According to transition-state theory on rev-vdW-DF2//r²SCAN+rVV10, H2 adsorbed on a full inhibitor layer of acetic acid (bound by AcOH + NH2* → C2H3O2* + NH3; 4.3 per nm²) on amorphous Si3N4 film surface with NH2 and NH site densities of 4.3 and 4.3 nm⁻², respectively (1.16 nm² supercell, gas pressure 10 Pa) (remark: r2SCAN+rVV10 missed its lab check on layers' densities and losses; one patch of a glass that a learned potential made; the slab has a lower form) has a log10 of the equilibrium fractional coverage by the intact molecule, ignoring reactions (250 °C) of -7.4.
According to transition-state theory on HSE06-D3(BJ)//r²SCAN+rVV10, HfCl4 adsorbed on methylated amorphous SiO2 with 2.8 Si-CH3/nm² and 1.4 OH/nm² (model of SiOCH) (1.45 nm² supercell, gas pressure 10 Pa) (remark: not checked against measurements; one patch of a glass that a learned potential made; the slab may have a lower form) has a log10 of the equilibrium fractional coverage by the intact molecule, ignoring reactions (250 °C) of -3.2.
At the transition-state theory on optB88-vdW//r²SCAN+rVV10 level, HfCl4 adsorbed on a full inhibitor layer of methanesulfonic acid (bound by MeSO3H → CH3SO3* + ½ H2; 6.1 per nm²), less one molecule per cell, on clean (110) surface of tungsten (1.48 nm² supercell, gas pressure 10 Pa) (remark: not checked against measurements; with estimated vibrations) shows a log10 of the equilibrium fractional coverage by the intact molecule, ignoring reactions (250 °C) of -2.2.
According to transition-state theory on optB88-vdW//r²SCAN+rVV10, tetrakis(tert-butoxo)hafnium adsorbed on a full inhibitor layer of trimethoxy(propyl)silane (bound by Si(nPr)(OMe)3 → SiC6H15O3* + ½ H2; 1.9 per nm²), less one molecule per cell, on bare Ru(0001) (1.57 nm² cell, gas at 10 Pa) (remark: not checked against measurements; with estimated vibrations) has a log10 of the equilibrium fractional coverage by the intact molecule, ignoring reactions (250 °C) of -3.1.
According to transition-state theory on optB88-vdW//r²SCAN+rVV10, bis(ethylcyclopentadienyl)ruthenium adsorbed on a full inhibitor layer of chlorotrimethylsilane (bound by SiMe3Cl → SiC3H9* + Cl*; 2.2 per nm²), less one molecule per cell, on clean TiN (100) facet (1.78 nm² supercell, gas pressure 10 Pa) (remark: not checked against measurements; with estimated vibrations) has a log10 of the equilibrium fractional coverage by the intact molecule, ignoring reactions (250 °C) of 0.0.
At the transition-state theory on rev-vdW-DF2//r²SCAN+rVV10 level, tetrakis(dimethylamido)titanium adsorbed on amorphous Al2O3 with 7.2 OH per nm² (1.11 nm² cell, gas at 10 Pa) (remark: not checked against measurements; one patch of a glass that a learned potential made; the slab has a lower form) shows a log10 of the equilibrium fractional coverage by the intact molecule, ignoring reactions (250 °C) of -6.8.
According to transition-state theory on ωB97M-V//r²SCAN+rVV10, bis(2,4-dimethylpentadienyl)ruthenium adsorbed on amorphous HfO2 with 6.7 OH per 100 Å² of surface (1.19 nm² supercell, gas pressure 10 Pa) (remark: not checked against measurements; one patch of a glass that a learned potential made) has a log10 of the equilibrium fractional coverage by the intact molecule, ignoring reactions (250 °C) of -0.1.